According to transition-state theory on optB88-vdW//r²SCAN+rVV10, bis(ethylcyclopentadienyl)ruthenium adsorbed on a full inhibitor layer of acetic acid (bound by AcOH + OH* → C2H3O2* + H2O; 3.4 per nm²) on OH-terminated amorphous SiO2 (4.1 OH nm⁻²) (surface cell area 1.45 nm², p = 10 Pa) (remark: not checked against measurements; one patch of a glass that a learned potential made; the slab has a lower form; with estimated vibrations) has a log10 θ_mol,eq (fractional, non-reactive) at 250 °C of -4.2.